romarchite (tin(II) oxide), (In_Sn + N_O) complex, Cs geometry, charge q = 0 by RPBE at r2SCAN's lattice -> average N–Sn bond length over 3 bonds to the defect N 2.169 Å